First-principles data

ωB97M-V//r2SCAN+rVV10 predicts that the reaction AlCl2* + F* → Al vacancy + AlFCl2(g) at a top Al atom (originally bonded to 5 F) on amorphous form of AlF3 (1.39 nm² supercell) (remark: not checked against measurements; one site of one small amorphous model) has an energy to desorb the etch product of 3.89 eV. PBE0-D3(BJ)//ωB97X-D3(BJ) gives gaseous NbH2⁺ (quintet, rearranged, cation of: niobium dihydride) an electronic energy of the triplet state with respect to the quintet state of 0.59 eV. HSE06 on r2SCAN geometries gives a Ga atom (bonded to 4 O; 2.50 Å from the defect) at an O vacancy (charge +2; the missing O was bonded to 1 Ga and 3 Zn; nearest metals Zn at 2.2 Å, Ga at 2.5 Å, Zn at 2.6 Å, Zn at 2.7 Å and Zn at 3.4 Å) in a-In–Ga–Zn–O with cation ratio In:Ga:Zn = 1:3:6 (remark: such values missed their lab check; a learned potential made the glass) a C_Q(⁷¹Ga) of 17.3 MHz. ωB97M-V//r2SCAN+rVV10 gives atomic F adsorbed on fluorinated anatase TiO2(101), with 5.2 terminal F and 5.2 bridging F per nm² (adsorbate surface density 0.86 × 10¹⁸ m⁻²) (remark: not checked against measurements) a ΔE_ads (negative means binding) of -0.38 eV and an E_ads (vs. ½ F2) of 0.44 eV.